## LiBaCaNbO5 (P4/nmm, no. 129), (112) surface
r²SCAN results
surface energy per unit area: 0.8 J m⁻²